Task: estimate the TASK result for interstitial H near the monoclinic HfO₂(001)/amorphous SiO₂ interface (5.6 Å beyond interface 2 into m-HfO₂, bonded neighbors 1 O at defect charge +1 and 3 Hf at defect charge -1) (remark: one site in one model; a metastable level in HSE06; the H stays a proton, with its electrons on the stack's own atoms; its depth differs with its charge; the same calculation in HSE06 missed its lab check).
Answer: (0/-1) charge transition level above the VBM of monoclinic HfO₂ 1.89 eV